Simulation summary

When [HfCl(OH)4(H2O)]⁻ dissolved in water (S = 0 state in an octahedral environment) is calculated with ωB97M-V/SMD//B3LYP-D4 with no outer waters, the Wiberg bond order from Hf to Cl is 0.51, the lowest Wiberg bond order from Hf to hydroxide is 0.72, the highest Wiberg bond order from Hf to hydroxide is 0.82 and the Wiberg bond order from Hf to water is 0.27.